Hg2TeSe in P-4m2 by LAK → energy of mixing from HgSe and HgTe in the F-43m structure 9.943 meV/atom